Simulation summary

We ran PBEsol ΔSCF on r2SCAN geometries on the nitrogen-nitrogen pair (N(i)–N(i)) in monoclinic HfO2 (space group P2_1/c, monoclinic) (charge -2, on the O site with 3 Hf at 2.04 to 2.14 Å, atom: N with 1 N at 1.24 Å and 4 Hf at 2.30 to 2.43 Å, part of the defect) (remark: such values missed their lab check) and found that its N 1s core-level shift with respect to N_O in the -1 charge state is 2.56 eV. We ran HSE06 ΔSCF on r2SCAN+rVV10 geometries on an N atom (in C8H25N4Sn; bonded to H, 2 C and Sn) of reacted Sn(NMe2)4 (turned into C8H25N4Sn (with H from the slab, on O)) on a-SiO2 functionalized with OH at 4.1 groups/nm² (surface coverage 0.69 nm⁻²) (remark: not checked against measurements; one small patch, and a learned potential made the glass; the surface is metastable, as it has a lower form; other products may be lower) and found that its N 1s binding energy shift with respect to N bound to 2 C and one Sn in gas-phase TDMASn is 2.49 eV. When an N atom (bonded to H and 2 C, and to Si of the surface; donating an H bond to N) of intact adsorbed HNMe2 on amorphous Si3N4 with 4.3 NH2 and 4.3 NH per nm² (coverage 0.86 per nm²) is calculated with PBEsol ΔSCF on r2SCAN+rVV10 geometries (remark: not checked against measurements; one small patch, and a learned potential made the glass; the surface is metastable, as it has a lower form), the core-level N 1s binding-energy shift (relative to N bonded to H and 2 C in gaseous HNMe2) is -0.83 eV. When an N atom (in N2; bonded to N, and to Ru of the surface) of reacted N2O (split into N2 (on Ru) and O (on Ru)) on bare Ru(0001) (coverage 0.99 per nm²) is calculated with RPBE ΔSCF on r2SCAN+rVV10 geometries (remark: not checked against measurements; other products may be lower), the ΔBE(N 1s) relative to N-bonded N in N2O gas, after adding the adsorbate-free surface work function Φ is -3.26 eV.